First-principles data

Q: What does PET-OMat-S (machine-learned potential) give for Ni2H [R-3m] (under uniaxial strain of +1% in the [0001] direction)?
A: The energy relative to the unstrained cell is 0.505 meV/atom and the uniaxial stress, positive in tension is 2.113 GPa.

Q: What does LAK give for zinc telluride (-1% equibiaxial strain in (001))?
A: The energy relative to the unstrained cell is 0.947 meV/atom and the mean in-plane stress, positive in tension is -0.625 GPa.

Task: estimate the PET-OMat-S (machine-learned potential) result for AlFeBi2O6 [R3] (applied [0001]–[11-20] shear of +1.12%).
Answer: energy relative to the unstrained cell 0.242 meV/atom and shear stress 0.558 GPa

Task: estimate the PET-MAD-S 1.6 (machine-learned potential) result for AgYCs2F6 [Fm-3m] (+4.5% equibiaxial strain in (110)).
Answer: energy relative to the unstrained cell 12.37 meV/atom and mean in-plane stress, positive in tension 2.135 GPa

Task: estimate the DFT-PBEsol result for InGaAl2O6 [R3] (-3.6% biaxial strain in the (0001) plane, other dimensions held).
Answer: energy relative to the unstrained cell 49.24 meV/atom and mean in-plane stress, positive in tension -23.80 GPa

Task: estimate the SevenNet-l3i5 (machine-learned potential) result for dicalcium cuprate [Immm] (applied [001]–[100] shear of +1.2%).
Answer: energy relative to the unstrained cell 0.237 meV/atom and shear stress 0.492 GPa

Q: What does MEAM (force field) give for Ni9Fe2Mn [P-3m1] (-0.75% equibiaxial strain in (0001))?
A: The energy relative to the unstrained cell is 1.436 meV/atom and the mean in-plane stress, positive in tension is -2.784 GPa.

Task: estimate the PET-OMat-S (machine-learned potential) result for AlIn3O6 [R3] (+1.6% equibiaxial strain in (0001)).
Answer: energy relative to the unstrained cell 6.448 meV/atom and mean in-plane stress, positive in tension 5.321 GPa